First-principles data

Q: What does HSE give for CaTiF6 (space group Fm-3m) (+2% biaxial strain in the (001) plane)?
A: The density is 2.291 g/cm3, the ⟨dNN⟩ is 1.922 Å, the shortest F–X distance (X in the first shell) is 1.869 Å, the longest F–X distance (X = first-shell neighbor) is 1.880 Å and the strain component in the direction normal to (001) is -0.304 %.

Task: estimate the r²SCAN result for AlRhCu2Ni2 (space group Imm2, #44).
Answer: density 8.636 g/cm3, ⟨dNN⟩ 2.456 Å, unit cell dimension a 4.639 Å, b-axis lattice constant 4.690 Å, unit-cell parameter c 6.617 Å and mean Al-site bond distance (CN = 16) 2.768 Å

Task: estimate the rev-vdW-DF2 result for SnWS2Se2 (space group P-3m1, #164).
Answer: density 6.681 g/cm3, ⟨dNN⟩ 2.571 Å, unit cell dimension a 3.536 Å, unit-cell parameter c 12.04 Å and mean W-site bond distance (CN = 6) 2.584 Å

Q: What does r²SCAN give for Zr4TiC4 (space group I4/m, #87)?
A: The density is 6.076 g/cm3, the ⟨dNN⟩ is 2.215 Å, the unit cell dimension a is 7.321 Å, the unit-cell parameter c is 4.699 Å and the mean Ti-site bond distance (CN = 4) is 2.234 Å.

Task: estimate the r²SCAN result for CdGeTeO6 (space group P-31m, #162).
Answer: density 5.946 g/cm3, ⟨dNN⟩ 1.955 Å, unit cell dimension a 5.173 Å and unit-cell parameter c 9.849 Å

Task: estimate the HSE result for Ba2SrO3 (space group C2/m, #12) (C2-ordered).
Answer: density 5.740 g/cm3, ⟨dNN⟩ 2.653 Å, unit cell dimension a 6.623 Å, b-axis lattice constant 11.47 Å, unit-cell parameter c 6.627 Å and ∠(a, c) of the conventional cell 109.4 deg

Q: What does GGA-PBEsol give for La2Pd2In (space group P4/mbm)?
A: The density is 8.427 g/cm3, the ⟨dNN⟩ is 2.915 Å, the unit cell dimension a is 7.795 Å, the unit-cell parameter c is 3.927 Å and the mean La-site bond distance (CN = 6) is 3.040 Å.

Task: estimate the r2SCAN+D3(BJ) result for Zr3Ti2Se10 (space group C2/m, #12).
Answer: density 5.312 g/cm3, ⟨dNN⟩ 2.609 Å, unit cell dimension a 13.84 Å, b-axis lattice constant 3.699 Å, unit-cell parameter c 14.17 Å and ∠(a, c) of the conventional cell 91.98 deg

Task: estimate the GGA-PBEsol result for PrAgAl3 (space group I4mm) (+1.5% biaxial strain in the (100) plane).
Answer: density 5.375 g/cm3, ⟨dNN⟩ 2.673 Å and shortest Pr–X distance (X in the first shell) 3.178 Å

Q: What does r²SCAN give for Al5N2As2Sb (space group Cm, #8)?
A: The density is 4.114 g/cm3, the ⟨dNN⟩ is 2.141 Å, the unit cell dimension a is 12.17 Å, the b-axis lattice constant is 3.650 Å, the unit-cell parameter c is 9.180 Å and the ∠(a, c) of the conventional cell is 120.7 deg.

Task: estimate the GGA-PBEsol result for TlPrS2 (space group R-3m, #166).
Answer: density 6.415 g/cm3, ⟨dNN⟩ 2.897 Å, unit cell dimension a 4.088 Å, unit-cell parameter c 21.97 Å and mean Tl-site bond distance (CN = 6) 3.201 Å

Q: What does r²SCAN give for TaMoSi2C4 (space group P3m1) (P3m1 order with 30% unlike pairs)?
A: The density is 6.618 g/cm3, the ⟨dNN⟩ is 1.948 Å, the unit cell dimension a is 3.166 Å and the unit-cell parameter c is 22.04 Å.

Task: estimate the r2SCAN+D3(BJ) result for TiSn2Te6 (space group R-3, #148) (R-3 chemical order, 33% hetero-pairs).
Answer: density 6.378 g/cm3, ⟨dNN⟩ 2.878 Å, unit cell dimension a 7.090 Å and unit-cell parameter c 37.71 Å

Q: What does r²SCAN give for Ca2Pd4As3Sb (space group P-4m2, #115)?
A: The density is 7.116 g/cm3, the ⟨dNN⟩ is 2.662 Å, the unit cell dimension a is 4.306 Å, the unit-cell parameter c is 10.73 Å and the mean Ca-site bond distance (CN = 18) is 3.442 Å.

Task: estimate the r²SCAN result for Ti6Co4Si3Ge3 (space group Amm2, #38).
Answer: density 6.175 g/cm3, ⟨dNN⟩ 2.374 Å, unit cell dimension a 12.31 Å, b-axis lattice constant 3.708 Å, unit-cell parameter c 9.721 Å and avg. 1NN shell distance (Ti site) 2.934 Å

Task: estimate the r²SCAN result for Cs4SrCaMg2Bi4 (space group C2, #5).
Answer: density 4.931 g/cm3 and ⟨dNN⟩ 3.356 Å

Task: estimate the r²SCAN result for CoAl7 (space group Fm-3m).
Answer: density 3.513 g/cm3, ⟨dNN⟩ 2.746 Å, unit cell dimension a 7.767 Å and mean Al-site bond distance (CN = 12) 2.746 Å

Q: What does r2SCAN+D3(BJ) give for Al2Se3S2 (space group Cm, #8)?
A: The density is 3.607 g/cm3, the ⟨dNN⟩ is 2.366 Å, the unit cell dimension a is 12.61 Å, the b-axis lattice constant is 3.662 Å, the unit-cell parameter c is 8.815 Å and the ∠(a, c) of the conventional cell is 126.6 deg.

Q: What does GGA-PBEsol give for MnF2 (space group I4/mmm)?
A: The density is 4.540 g/cm3, the ⟨dNN⟩ is 2.227 Å, the unit cell dimension a is 3.629 Å, the unit-cell parameter c is 5.161 Å and the mean Mn-site bond distance (CN = 8) is 2.227 Å.
As measured, MnF2 (tetragonal, P42/mnm) has a density of 3980 kg/m³ (298 K).

Task: estimate the r²SCAN result for Ag2InGaSeTe3 (space group P1) (P1 order with 50% unlike pairs).
Answer: density 5.792 g/cm3, ⟨dNN⟩ 2.611 Å, unit cell dimension a 7.690 Å, b-axis lattice constant 7.697 Å and unit-cell parameter c 8.844 Å

Q: What does r²SCAN give for BaSrHgGe (space group P4/nmm, #129)?
A: The density is 6.428 g/cm3 and the ⟨dNN⟩ is 3.426 Å.

Q: What does GGA-PBEsol give for Rb4CsI5 (space group Immm, #71)?
A: The density is 3.675 g/cm3, the ⟨dNN⟩ is 3.652 Å, the unit cell dimension a is 5.206 Å, the b-axis lattice constant is 7.386 Å, the unit-cell parameter c is 26.07 Å and the mean Cs-site bond distance (CN = 6) is 3.754 Å.

Q: What does r²SCAN give for Ni3AuZn (space group C2/c)?
A: The density is 11.82 g/cm3, the ⟨dNN⟩ is 2.534 Å, the unit cell dimension a is 4.433 Å, the b-axis lattice constant is 13.08 Å, the unit-cell parameter c is 4.454 Å and the ∠(a, c) of the conventional cell is 107.4 deg.

Task: estimate the r²SCAN result for Cu6SbSn (space group P-6m2, #187).
Answer: density 9.044 g/cm3, ⟨dNN⟩ 2.611 Å, unit cell dimension a 5.561 Å, unit-cell parameter c 4.262 Å and mean Sb-site bond distance (CN = 12) 2.767 Å

Q: What does HSE give for LiRhSi2O6 (space group R3, #146)?
A: The density is 5.202 g/cm3, the ⟨dNN⟩ is 1.791 Å, the unit cell dimension a is 4.798 Å, the unit-cell parameter c is 12.58 Å and the mean Rh-site bond distance (CN = 6) is 1.998 Å.

Task: estimate the r²SCAN result for LiF5 (space group I41/amd, #141).
Answer: density 2.490 g/cm3, ⟨dNN⟩ 1.739 Å, unit cell dimension a 5.504 Å, unit-cell parameter c 8.974 Å and mean Li-site bond distance (CN = 12) 2.589 Å

Task: estimate the r²SCAN result for MgHg6Te7 (space group R3m).
Answer: density 7.124 g/cm3, ⟨dNN⟩ 2.837 Å, unit cell dimension a 4.647 Å, unit-cell parameter c 79.32 Å and mean Mg-site bond distance (CN = 4) 2.807 Å

Q: What does r²SCAN give for W3Nb3Pt2 (space group Pmm2, #25)?
A: The density is 15.42 g/cm3, the ⟨dNN⟩ is 2.605 Å, the unit cell dimension a is 5.066 Å, the b-axis lattice constant is 5.093 Å, the unit-cell parameter c is 5.094 Å and the mean W-site bond distance (CN = 14) is 2.952 Å.

Q: What does r²SCAN give for ZrV2NiSi2 (space group R-3m, #166)?
A: The density is 5.145 g/cm3, the ⟨dNN⟩ is 2.425 Å, the unit cell dimension a is 3.769 Å, the unit-cell parameter c is 24.24 Å and the mean Zr-site bond distance (CN = 8) is 2.835 Å.

Task: estimate the r²SCAN result for Ir8Ge (space group I4/mmm, #139).
Answer: density 20.67 g/cm3, ⟨dNN⟩ 2.684 Å, unit cell dimension a 8.156 Å, unit-cell parameter c 3.889 Å and mean Ir-site bond distance (CN = 12) 2.728 Å

Task: estimate the GGA-PBEsol result for Hg3MgTe4 (space group R3m).
Answer: density 6.875 g/cm3, ⟨dNN⟩ 2.810 Å, unit cell dimension a 4.607 Å, unit-cell parameter c 44.81 Å and mean Mg-site bond distance (CN = 4) 2.793 Å

Q: What does r²SCAN give for Sn2Cd3STe4 (space group C2/m, #12)?
A: The density is 6.540 g/cm3, the ⟨dNN⟩ is 2.889 Å, the unit cell dimension a is 14.31 Å, the b-axis lattice constant is 4.366 Å, the unit-cell parameter c is 10.61 Å and the ∠(a, c) of the conventional cell is 121.1 deg.